[DD-r2SCANH with spin-orbit coupling] ZrTe₂O₆ in Pa3̄: smallest vertical gap relative to the band gap Eg, both from DD-r2SCANH = 0.00 eV
[DD-r2SCANH with spin-orbit coupling] silver copper iodide (Ag₃CuI₄) in P4̄3m: smallest vertical gap relative to the band gap Eg, both from DD-r2SCANH = 0.00 eV
[DD-r2SCANH with spin-orbit coupling] lithium cadmium bromide (Li₂CdBr₄) in Cmmm: smallest vertical gap relative to the band gap Eg, both from DD-r2SCANH = 0.04 eV
[DD-r2SCANH with spin-orbit coupling] RbRuC₃N₃ in Fm3̄m: smallest vertical gap relative to the band gap Eg, both from DD-r2SCANH = 0.00 eV
[DD-r2SCANH with spin-orbit coupling] Ge₅As₄P₂₅ in P1̄: smallest vertical gap relative to the band gap Eg, both from DD-r2SCANH = 0.00 eV
[DD-r2SCANH] lithium scandium aluminum sulfide (Li₂ScAlS₄) in C2: smallest vertical gap relative to the band gap Eg, both from DD-r2SCANH = 0.00 eV
[DD-r2SCANH with spin-orbit coupling] silver copper tantalum telluride (AgCu₂TaTe₄) in P4̄2m: smallest vertical gap relative to the band gap Eg, both from DD-r2SCANH = 0.66 eV
[DD-r2SCANH with spin-orbit coupling] zinc beryllium oxide (Zn₂BeO₃) in Imm2: smallest vertical gap relative to the band gap Eg, both from DD-r2SCANH = 0.00 eV
[DD-r2SCANH] MgS in F-43m: smallest vertical gap relative to the band gap Eg, both from DD-r2SCANH = 0.00 eV
[DD-r2SCANH with spin-orbit coupling] GaInLiAsTe₂ in Imm2: smallest vertical gap relative to the band gap Eg, both from DD-r2SCANH = 0.00 eV
[DD-r2SCANH with spin-orbit coupling] Fe₄Ti₃SiTe₂ in P3m1: smallest vertical gap relative to the band gap Eg, both from DD-r2SCANH = 0.07 eV
[DD-r2SCANH with spin-orbit coupling] CuAlS2 in Pmc21: smallest vertical gap relative to the band gap Eg, both from DD-r2SCANH = 0.00 eV
[DD-r2SCANH] Al₂MgSiN₄ in Cmc2₁: smallest vertical gap relative to the band gap Eg, both from DD-r2SCANH = 0.02 eV
[DD-r2SCANH with spin-orbit coupling] ZnSnP₂ (zinc tin diphosphide) in P4̄m2: smallest vertical gap relative to the band gap Eg, both from DD-r2SCANH = 0.07 eV
[DD-r2SCANH] ScAl3O6 in Cm: smallest vertical gap relative to the band gap Eg, both from DD-r2SCANH = 0.25 eV
[DD-r2SCANH with spin-orbit coupling] GaRbCs₂OS₂ in P2₁/c: smallest vertical gap relative to the band gap Eg, both from DD-r2SCANH = 0.12 eV
[DD-r2SCANH with spin-orbit coupling] rutile hafnium(IV) oxide in P4₂/mnm: smallest vertical gap relative to the band gap Eg, both from DD-r2SCANH = 0.00 eV
[DD-r2SCANH with spin-orbit coupling] rubidium copper selenide (RbCuSe₄) in P2₁2₁2₁: smallest vertical gap relative to the band gap Eg, both from DD-r2SCANH = 0.01 eV
[DD-r2SCANH with spin-orbit coupling] SbTeI (antimony telluride iodide) in C2/m: smallest vertical gap relative to the band gap Eg, both from DD-r2SCANH = 0.37 eV
[DD-r2SCANH with spin-orbit coupling] AlAsO₄ (aluminum orthoarsenate) in Cmmm: smallest vertical gap relative to the band gap Eg, both from DD-r2SCANH = 0.00 eV
[DD-r2SCANH with spin-orbit coupling] γ-selenious anhydride in Pmc2₁: smallest vertical gap relative to the band gap Eg, both from DD-r2SCANH = 0.16 eV
[DD-r2SCANH with spin-orbit coupling] MoZnSeO₆ in P2₁2₁2: smallest vertical gap relative to the band gap Eg, both from DD-r2SCANH = 0.08 eV
[DD-r2SCANH with spin-orbit coupling] Nb₂Ta₂MgLi₂O₈ in Pm: smallest vertical gap relative to the band gap Eg, both from DD-r2SCANH = 0.00 eV
[DD-r2SCANH with spin-orbit coupling] TiGaLiGeO₆ in P1: smallest vertical gap relative to the band gap Eg, both from DD-r2SCANH = 0.29 eV
[DD-r2SCANH with spin-orbit coupling] anatase-type tin(IV) oxide in I4₁/amd: smallest vertical gap relative to the band gap Eg, both from DD-r2SCANH = 0.50 eV
[DD-r2SCANH with spin-orbit coupling] KB₃Se₅ in P2₁2₁2: smallest vertical gap relative to the band gap Eg, both from DD-r2SCANH = 0.32 eV
[DD-r2SCANH with spin-orbit coupling] Nb₃TeI₃Cl₄ in P3m1: smallest vertical gap relative to the band gap Eg, both from DD-r2SCANH = 0.00 eV
[DD-r2SCANH with spin-orbit coupling] copper zinc aluminum sulfide (CuZn₂AlS₄) in I4̄: smallest vertical gap relative to the band gap Eg, both from DD-r2SCANH = 0.00 eV
[DD-r2SCANH with spin-orbit coupling] indium aluminum antimonide (InAl₃Sb₄) in P4̄3m: smallest vertical gap relative to the band gap Eg, both from DD-r2SCANH = 0.00 eV
[DD-r2SCANH with spin-orbit coupling] lithium zinc oxide (Li₆Zn₁₃O₁₆) in P4̄3n: smallest vertical gap relative to the band gap Eg, both from DD-r2SCANH = 0.00 eV
[DD-r2SCANH with spin-orbit coupling] Y₂W₃O₁₂ (yttrium tungstate) in Pba2: smallest vertical gap relative to the band gap Eg, both from DD-r2SCANH = 0.02 eV
[DD-r2SCANH with spin-orbit coupling] In5S5Br in Pmn21: smallest vertical gap relative to the band gap Eg, both from DD-r2SCANH = 0.13 eV